Simulation summary

[r2SCAN+rVV10] Nb₈NiPTe₈ in Pba2: theoretical bandgap = 0.00 eV
[r2SCAN+rVV10] PF3 in Cm: theoretical bandgap = 6.20 eV